Calculated properties

Within DFT-r2SCAN, a Ga atom (bonded to 5 O; 3.93 Å from the defect) (the lower in shift of 2 such) at an O vacancy holding one H (charge +1; as H on metal; the missing O was bonded to 2 Ga and 1 Zn; nearest metals Ga at 1.7 Å, Ga at 1.7 Å, Zn at 2.6 Å, Ga at 3.5 Å and Zn at 3.5 Å) in amorphous In-Ga-Zn oxide (In:Ga:Zn = 2:3:1) (remark: not checked against measurements; a learned potential made the glass; includes a lasting rearrangement of the glass; without the cell's charged background, about 0.2 eV higher per unit of positive charge; with the core hole its sign may differ) is found to have an initial-state contribution to the Ga 1s binding energy shift from the average over Ga atoms in the defect-free film of -0.50 eV and an initial-state ΔBE(Ga 1s) vs. the same atom without the defect of -0.03 eV.
a single Co adatom on 1 ML pseudomorphic Ir/Cu(111) was studied in r2SCAN+rVV10 (remark: this method missed its lab check on metal adatoms; probably depends on the cell's size; the added element's arrangement is assumed), where its E_ads (vs. isolated atom, negative = bound) equals -4.232 eV.
Within DFT-HSE06, a carbon substitutional adjacent to an iron interstitial in diamond cubic Si (Fd-3m) (total spin moment of 3 μB in the +1 charge state and 2 μB in the 0 charge state, with a metastable structure in the +1 charge state) (remark: the pair isn't bound at some charges; such values missed their lab check) is found to have a full width at half maximum of the emission band at 0 K for electron capture at charge +1 of 0.12 eV and a full width at half maximum of the emission band at 0 K for hole capture at charge 0 of 0.13 eV.
Within DFT-r2SCAN, chlorine replacing oxygen adjacent to a hydrogen interstitial in cuprite (Cu2O) (q = -2) (remark: such values missed their lab check) is found to have an initial-state O 1s core-level shift ΔEB with respect to the perfect crystal for the atom at 2.2 Å from the defect centre of -2.33 eV, an initial-state O 1s core-level shift ΔEB with respect to the perfect crystal for the atom at 3.2 Å from the defect centre of -1.39 eV and an initial-state O 1s core-level shift ΔEB with respect to the perfect crystal for the atom at 4.9 Å from the defect centre of -1.24 eV.
Manganese replacing tellurium in α-TeO2 was studied in DFT-HSE06, where its nearest-neighbour Mn–O distance, charge state -1 equals 1.85 angstrom, its Mn dopant offset from the lattice site at q = -1 equals 0.47 angstrom, its nearest-neighbour Mn–O distance, charge state -2 equals 2.01 angstrom and its Mn dopant offset from the lattice site at q = -2 equals 0.17 angstrom.
Within optB88-vdW//rev-vdW-DF2, C2H6 on the mixed aluminum/ruthenium-terminated RuAl (110) surface (remark: the same calculation in rev-vdW-DF2 missed its lab check) is found to have an adsorption energy, with more negative values meaning stronger binding of -0.40 eV and a formation energy w.r.t. CH4(g) + H2(g) of 0.32 eV.
Within HISS, Sr on Hf's site in HfO2 (Pca21) (net spin 0 μB at charge 0 and 1 μB at charge -1) (remark: a lower electronic state was found; one charge is never the lowest (negative U); from an extrapolated curve; such barriers missed their lab check, and real ones can be far lower) is found to have a classical electron trapping barrier from configuration-coordinate potential energy curves, defect charge 0 before capture of 0.00 eV, a Marcus activation energy for electron capture by the defect in charge state 0 of 0.09 eV and a Marcus barrier for hole capture in charge state -1 of 0.27 eV.
SiH3(NMe2) adsorbed on bare diamond(100), with symmetric dimers (2×1) (adsorbed as the whole molecule, 0.99 per square nanometre) was studied in ωB97M-V//r2SCAN+rVV10 (remark: the same calculation in r2SCAN+rVV10 missed its lab check; at best metastable, as a reacted form is lower in r2SCAN+rVV10), where its Ead (negative values indicate attraction to the surface) equals -0.57 eV.
Within PBEsol on r2SCAN+rVV10 geometries, an unsupported 4-cation-layer slab model of the brookite TiO2 (210) surface (indexed with a = 9.2 Å, b = 5.4 Å, c = 5.1 Å, coverage of 7 H2O per 73 Å² on each surface) (remark: not checked against measurements; some molecules are loosely bound and turn easily; sensitive to the arrangement of H) is found to have a size of the vacuum-level shift from one face to the other of 0.02 eV.
Within r2SCAN with half a core hole, an O atom (neighbours Ga at 1.84 Å (which has 4 O), Ga at 1.84 Å (4 O), Ga at 1.96 Å (5 O)) in amorphous GaZnO_x (Ga/Zn = 1/2) (quenched structure 4, no defects, broadening of 1 eV, energy axis shifted so the ZnO peak matches experiment) (remark: not checked against measurements; a learned potential made the glass) is found to have a cross section at the 1st of 2 maxima in the O K-edge NEXAFS spectrum of 1.18 Mb and a peak absorption cross section at the oxygen K edge (2nd peak out of 2) of 0.78 Mb.
Within r2SCAN+rVV10, the reaction Si-Si + H2S → Si-SH + H-Si of one molecule with one Si-Si bond in amorphous SiC:H with a hydrogen content of 42 at.% (simulation cell Si40C44H60) (at one 2.39 Å bond picked for a low product, with the attacked Si bonded to 2 C and 2 Si, and the leaving Si to 1 H, 2 C and 1 Si at angles of 98°, 116° and 116° to the bond, at the transition state) (remark: the glass is a bond-switching model; other bonds change too) is found to have a partial charge of the attacked silicon from Bader analysis of 1.85 e, a net Bader charge on the departing Si of 2.31 e, a q_Bader(S of the molecule) of -0.37 e and a Bader charge on the transferred H atom of -0.47 e.
A Ga atom (bonded to 6 O; 3.53 Å from the defect) at an O vacancy (charge 0; the missing O was bonded to 3 Ga and 1 Zn; nearest metals Ga at 1.6 Å, Ga at 1.8 Å, Ga at 2.1 Å, Zn at 2.7 Å and Ga at 3.5 Å) in amorphous GaZnO_x (Ga/Zn = 5/1) was studied in DFT-r2SCAN (remark: not checked against measurements; a learned potential made the glass; with the core hole its sign may differ), where its initial-state contribution to the Ga 1s binding energy shift from the average over Ga atoms in the defect-free film equals -0.38 eV and its initial-state ΔBE(Ga 1s) vs. the same atom without the defect equals -0.17 eV.
Ir on Ge's site in zinc-blende GeSi (F-43m) (ordered model, neutral, 1 unpaired electron, 1e20 defects/cm³) was studied in HSE06 (partly with r2SCAN force constants) + T-matrix and Boltzmann transport (remark: the same calculation in r2SCAN missed its lab check; leaves out scattering by the defect's spin or reorientation; from a small supercell, whose images affect the defect strongly; the real, disordered material conducts heat much less well), where its κph at T = 200 K equals 37.3 W m-1 K-1, its κph at T = 400 K equals 25.1 W m-1 K-1 and its κph at T = 600 K equals 20.1 W m-1 K-1.
a-Ru30W45C25 (melt-and-quench structure, atoms held fixed) was studied in LDA + Kubo-Greenwood on PBEsol geometries (remark: the same calculation in r2SCAN missed its lab check on glasses; a learned potential made the glass), where its zero-temperature resistivity equals 149 uOhm cm.
Within DFT-r2SCAN, nickel replacing yttrium in rhombohedral YOF (R-3m) (remark: this charge state isn't settled) is found to have a nearest-neighbour Ni–O distance, charge state +3 of 1.84 angstrom and a Ni dopant offset from the lattice site at q = +3 of 0.63 angstrom.
the O adatom on Ti(0001) (O at its most stable site, 1.9 atoms/nm²) was studied in rev-vdW-DF2 (remark: magnetic, but relaxed without spin), where its frequency ν of the softest of the three localized O modes with the host held fixed equals 398 cm⁻¹, its second lowest of the three O normal-mode frequencies in a rigid host equals 399 cm⁻¹ and its vibrational wavenumber of O in the frozen host (highest of its three modes) equals 469 cm⁻¹.
Within r2SCAN-D4/SMD//B3LYP-D4, the cleavage of the B–O bond in the borosilicate glass model cluster B(OH)2–OSi(OH)3 by aqueous F⁻ (1 M etchant, 4 more waters treated explicitly, associative channel) (remark: this method missed its lab check; the change with temperature is unreliable) is found to have a log10 of the per-bond transition state theory rate in s⁻¹ at 80 °C in 1 M etchant of 4.2.
Within r2SCAN+rVV10, the reaction O-H* + O-La(OH)2* → (O)2La(OH)* + H2O (condensation; following O-H* + LaCp3 → O-La(C5H5)2* + CpH and then O-La(C5H5)2* + H2O → O-La(C5H5)(OH)* + CpH and then O-La(C5H5)(OH)* + H2O → O-La(OH)2* + CpH; the grafted La is bonded to two O and three OH of the surface) on OH-terminated amorphous SiO2 (4.1 OH nm⁻²) (1.45 nm² surface cell) (remark: not checked against measurements; one patch of a glass that a learned potential made; other bonds change too) is found to have an energy of desorption of the volatile reaction product of 0.94 eV.
Within HSE06 on r2SCAN geometries, ZnO (space group P63mc) doped with 2.6×10²¹ cm⁻³ Bi (6.25% of the Zn sublattice) (periodic dopants in the neutral charge state, lattice vectors of the r2SCAN-relaxed undoped host, spin-orbit effects omitted) (remark: this method missed its lab check) is found to have a calculated Δ(EC − EV) on doping for the host-like band edges of 0.445 eV.
bromine-doped CdTe (F-43m) with a dopant concentration of 4.5×10²⁰ atoms/cm³ (3.12% of the tellurium replaced) (ordered doping with neutral centers, lattice parameters constrained to undoped r2SCAN+rVV10 values, excluding spin-orbit coupling) was studied in TASK on r2SCAN geometries (remark: the same calculation in HSE06 missed its lab check; the Fermi level is uncertain; the sampled k-points may miss some valleys), where its Fermi level position above the VBM equals 2.776 eV and its optical band gap widening equals 0.904 eV.
Within HSE06 on r2SCAN geometries, an O atom (bonded to 2 In and 1 Ga; 3.40 Å from the defect) at an O vacancy holding two H (charge +2; as one H on metal and a hydroxyl; the missing O was bonded to 4 In; nearest metals In at 2.1 Å, In at 2.2 Å, In at 2.5 Å, In at 2.6 Å and Ga at 3.6 Å) in amorphous InGaO_x (In/Ga = 2/1) (remark: such values missed their lab check; a learned potential made the glass) is found to have a NQCC C_Q for ¹⁷O of 5.57 MHz.
When Co (phase not stated) is measured, the work function is 5 eV (typical literature value). Within RPBE on rescaled PBEsol geometries, a Co(4-1-30) slab (P6_3/mmc) (unreconstructed stepped surface, (10-10) terraces with closely spaced top two planes, PBEsol minimum-energy edge termination with 7-fold coordinated Co as its least coordinated atom) (remark: not checked against measurements) is found to have a work function φ of 4.33 eV.
Within DFT-r2SCAN, Cl bound to the B vacancy in zirconium boride ZrB2 (P6/mmm) (3 B and 6 Zr around the Cl atom, energy to form the vacancy counted, Cl2 gas as the Cl source, removed B placed in a pure B reservoir) (remark: not checked against measurements) is found to have an energy of solution ΔE_sol (ZPE not included) of 7.86 eV and a heat of solution with zero-point correction of 7.88 eV.
Cl grain-boundary diffusion in bcc Mo, Σ9 (114)/[1-10] symmetric tilt boundary was studied in RPBE (remark: the same calculation in r2SCAN missed its lab check), where its energy difference between substitutional Cl and the most stable state of Cl there equals 0.49 eV, its energy difference between the substitutional Cl–vacancy pair on Mo sites and the most stable state of Cl there equals 1.34 eV and its excess energy of interstitial or interstitialcy Cl over the most favorable Cl state there equals 0.00 eV.